First-principles data

PBEsol gives AgAuLiPO4 (I-4) (remark: doubtful: the cell and its end members may not have kept one structure) an energy of mixing from Ag2LiPO4 and Au2LiPO4 in the I-4 structure of 2.863 meV/atom.